DFT results

With r2SCAN, we obtain for TaC2 (space group #191) (on the lattice of TaB2) an average nearest-neighbor distance of 2.000 Å and a ⟨dNN⟩ (C site, 3-fold coordination) of 1.784 Å.
With PBEsol, we obtain for InAl2P2Sb (space group #156) (on the lattice of InAl2P2As) an average nearest-neighbor distance of 2.411 Å and a ⟨dNN⟩ (Sb site, 4-fold coordination) of 2.644 Å.